Simulation summary

WC run on cadmium lead telluride (CdPbTe2) [P3m1] finished: CBM effective mass = 0.17 m_e
PBE+D3(BJ) run on ordered MoS1.5Te0.5 [P3m1], -3% biaxial strain in the (0001) plane finished: CBM effective mass = 0.51 m_e
revPBE+D3 run on SnGeO4 [I41md], +3% biaxial strain in the (001) plane (remark: doubtful: the gap is so narrow that the bands may be inverted) finished: CBM effective mass = 0.15 m_e
DFT (PBEsol) run on GeO2 (germanium dioxide) [Pccn], +1.5% biaxial strain in the (001) plane finished: CBM effective mass = 0.38 m_e
DFT (PBE) run on ordered Ge1.5Si1.5N4 [C2], -2.4% uniaxial strain along [001] finished: CBM effective mass = 0.43 m_e
DFT (PBEsol) run on wurtzite zinc oxide finished: CBM effective mass = 0.14 m_e; vs expt.: electron mass 0.27 m_e (wurtzite)
r2SCAN meta-GGA run on HfZrSi2S8 [I-4m2] finished: CBM effective mass = 0.37 m_e
MS2 run on scandium yttrium nitride (ScY2N3) [P-3m1] (remark: doubtful: the gap is so narrow that the bands may be inverted) finished: CBM effective mass = 0.19 m_e
DFT (PBE) run on In2AlN3 [P3m1], -1% biaxial strain in the (0001) plane (remark: doubtful: the gap is so narrow that the bands may be inverted) finished: CBM effective mass = 0.07 m_e
WC run on Rb3Bi [Fm-3m], at 2 GPa finished: CBM effective mass = 0.09 m_e
DFT (PBEsol) run on Ca2Mg2OF6 [Pmmn] finished: CBM effective mass = 0.51 m_e
r2SCAN meta-GGA run on Sb2Sn2O7 [Fd-3m] finished: CBM effective mass = 0.40 m_e
r2SCAN+rVV10 run on HfGeO4 (hafnium germanate) [I-4m2] finished: CBM effective mass = 0.50 m_e
DFT (PBE) run on TaSbO5 [Cmcm] finished: CBM effective mass = 0.46 m_e
r2SCAN+rVV10 run on hafnium platinum sulfide (HfPtS4) [P2/m], -1.2% biaxial strain in the (100) plane finished: CBM effective mass = 0.43 m_e
PBE+D3(BJ) run on Zn3SSeTe [P3m1], +0.75% biaxial strain in the (0001) plane finished: CBM effective mass = 0.11 m_e
DFT (PBEsol) run on yttrium scandium indium nitride (YScInN3) [Imm2], on the lattice of YScGaN3 finished: CBM effective mass = 0.36 m_e
DFT (PBE) run on sodium titanium oxide (Na2TiO3) [C2/c] finished: CBM effective mass = 2.70 m_e
DFT-LDA run on BeBrCl [Ima2], +2% uniaxial strain along [001] finished: CBM effective mass = 0.32 m_e
DFT-LDA run on yttrium indium gallium nitride (Y6InGaN8) [C2/m] (remark: doubtful) finished: CBM effective mass = 0.33 m_e
GFN1-xTB (tight binding) run on ordered Sn0.25Si0.75C [P-43m] finished: CBM effective mass = 0.52 m_e
rSCAN run on InSe, sheet, +4.8% biaxial strain in its plane finished: CBM effective mass = 0.18 m_e
r2SCAN meta-GGA run on Sc5AlN6 [R3], on the lattice of Ga5AlN6 finished: CBM effective mass = 1.56 m_e
PBE+D3 run on lithium cadmium zinc phosphide (Li2CdZnP2) [R3m], -1.5% uniaxial strain along [1-100] finished: CBM effective mass = 0.10 m_e
r2SCAN meta-GGA run on AlSe (aluminum monoselenide), two-dimensional crystal, +0.75% uniaxial strain along a shortest lattice vector finished: CBM effective mass = 0.34 m_e
DFT-LDA run on scandium aluminum oxide (ScAl3O6) [R3], -1% biaxial strain in the (0001) plane finished: CBM effective mass = 2.34 m_e
r2SCAN meta-GGA run on BaSrTi2O6 (BST50) [I4mm], +2.4% biaxial strain in the (001) plane, other dimensions held finished: CBM effective mass = 0.69 m_e
DFT (PBE) run on aluminum tantalum niobium oxide (Al2TaNbO8) [Pnc2] (remark: doubtful) finished: CBM effective mass = 1.05 m_e
PBE+D3(BJ) run on MgGeO3 (magnesium metagermanate) [P4mm], at 1 GPa finished: CBM effective mass = 0.24 m_e
WC run on ZrGe2N4 [R3m] finished: CBM effective mass = 0.13 m_e
DFT (PBEsol) run on indium scandium oxide (InScO3) [Cm], on the lattice of InGaO3 finished: CBM effective mass = 0.36 m_e
DFT (PBEsol) run on Ga4Al2P3As3 [Cm], +2% uniaxial strain along [010] finished: CBM effective mass = 0.09 m_e